Simulation summary

With ωB97M-V//ωB97X-D3(BJ), we obtain for the gas-phase dissociation Zr(MeCp)2(OMe)⁻ → Zr(MeCp)2⁻ + OCH3 (remark: not checked against measurements; more diffuse functions might bind the anion more) a 0 K dissociation energy of 4.63 eV. Calculations on Mg(CF3)2⁻(g) → Mg(CF3)⁻(g) + CF3(g) with ωB97M-V//ωB97X-D3(BJ) (remark: not checked against measurements) yield a 0 K dissociation energy of 2.55 eV. With ωB97M-V//ωB97X-D3(BJ), we obtain for the gas-phase dissociation Si(vinyl)F⁺ → SiF⁺ + C2H3 (remark: not checked against measurements) a 0 K dissociation energy of 2.13 eV. With ωB97M-V//ωB97X-D3(BJ), we obtain for the gas-phase dissociation InCl(NEtMe)⁻ → InCl + NEtMe⁻ (remark: not checked against measurements) a 0 K dissociation energy of 2.44 eV. Calculations on the gas-phase dissociation PCl2(SMe)⁻ → PCl(SMe)⁻ + Cl with ωB97M-V//ωB97X-D3(BJ) (remark: not checked against measurements) yield a 0 K dissociation energy of 2.69 eV. With ωB97M-V//ωB97X-D3(BJ), we obtain for gas-phase elimination of an atomic fluorine anion from CH3CF2⁻ to leave CH3CF (parent molecule: 1,1-difluoroethyl radical) (remark: not checked against measurements) a 0 K dissociation energy of 2.00 eV. With ωB97M-V//ωB97X-D3(BJ), we obtain for loss of C2H4 from gas-phase InBr3(C2H4)⁺ to form InBr3⁺ (remark: not checked against measurements) a 0 K dissociation energy of 1.15 eV. Calculations on the gas-phase dissociation PbMe4⁺ → PbMe3 + CH3⁺ with ωB97M-V//ωB97X-D3(BJ) (remark: not checked against measurements) yield a 0 K dissociation energy of 4.06 eV. With ωB97M-V//ωB97X-D3(BJ), we obtain for the dissociation of SiF2⁻ into SiF⁻ and F in the gas phase (remark: not checked against measurements) a 0 K dissociation energy of 6.12 eV. Calculations on the dissociation of LaBr2(NH2)⁻ into LaBr(NH2)⁻ and Br in the gas phase with ωB97M-V//ωB97X-D3(BJ) (remark: not checked against measurements) yield a 0 K dissociation energy of 4.76 eV. Calculations on the gas-phase dissociation HfCl3(NHMe)⁺ → HfCl2(NHMe)⁺ + Cl with ωB97M-V//ωB97X-D3(BJ) (remark: not checked against measurements) yield a 0 K dissociation energy of 3.18 eV. With ωB97M-V//ωB97X-D3(BJ), we obtain for the gas-phase dissociation Hacnac⁻ → CH3C(O)CHC(CH3)NH + CH3⁻ (parent molecule: 4-methylamino-3-penten-2-one) (remark: not checked against measurements; more diffuse functions might bind the anion more; the ion is at best metastable; a dipole-bound anion wouldn't show in this basis) a 0 K dissociation energy of 2.88 eV. With ωB97M-V//ωB97X-D3(BJ), we obtain for the gas-phase dissociation InMe3⁺ → InMe2⁺ + CH3 (remark: not checked against measurements) a 0 K dissociation energy of 0.49 eV. Calculations on the gas-phase dissociation YCp⁺ → Y + Cp⁺ with ωB97M-V//ωB97X-D3(BJ) (remark: not checked against measurements; an atom's spin-orbit lowering may be too small) yield a 0 K dissociation energy of 6.82 eV. With ωB97M-V//ωB97X-D3(BJ), we obtain for the gas-phase dissociation Al(allyl)2⁺ → Al(allyl) + allyl⁺ (remark: not checked against measurements) a 0 K dissociation energy of 3.38 eV. With ωB97M-V//ωB97X-D3(BJ), we obtain for loss of CO from gas-phase Ni(CO)(N2)⁺ to form Ni(N2)⁺ (remark: not checked against measurements; unsure, as CCSD(T) disagrees; the double hybrid and the other functionals disagree) a 0 K dissociation energy of 1.68 eV. Calculations on the gas-phase dissociation GaCl2(NEtMe)⁺ → GaCl2 + NEtMe⁺ (rearranged) with ωB97M-V//ωB97X-D3(BJ) (remark: not checked against measurements) yield a 0 K dissociation energy of 0.05 eV. Calculations on the gas-phase dissociation SiH2(OEt)⁻ → SiH2 + OEt⁻ with ωB97M-V//ωB97X-D3(BJ) (remark: not checked against measurements) yield a 0 K dissociation energy of 3.39 eV. Calculations on the gas-phase dissociation AsH(OMe)⁺ → As(OMe)⁺ + H with ωB97M-V//ωB97X-D3(BJ) (remark: not checked against measurements) yield a 0 K dissociation energy of 2.88 eV. With ωB97M-V//ωB97X-D3(BJ), we obtain for the gas-phase dissociation MeC≡CMe⁺ → CH3CC⁺ (rearranged) + CH3 (parent molecule: 2-butyne) (remark: not checked against measurements) a 0 K dissociation energy of 4.62 eV. Calculations on the gas-phase dissociation Ir(acac)(chd)⁻ → Ir(acac)⁻ + chd (acac: acetylacetonato, chd: 1,3-cyclohexadiene) with ωB97M-V//ωB97X-D3(BJ) (remark: not checked against measurements; a ground state's spin is unsure) yield a 0 K dissociation energy of 3.58 eV. Calculations on V(SH)3⁻(g) → V(SH)2⁻(g) + SH(g) with ωB97M-V//ωB97X-D3(BJ) (remark: not checked against measurements) yield a 0 K dissociation energy of 3.73 eV. With ωB97M-V//ωB97X-D3(BJ), we obtain for S(OH)2⁺ → OH⁺ + S(OH) (gas phase) (remark: not checked against measurements) a 0 K dissociation energy of 7.36 eV. Calculations on TiF3(NH3)⁻(g, loosely bound complex) → TiF3⁻(g) + NH3(g) with ωB97M-V//ωB97X-D3(BJ) (remark: not checked against measurements; a ground state's spin is unsure; spin-contaminated) yield a 0 K dissociation energy of 0.22 eV.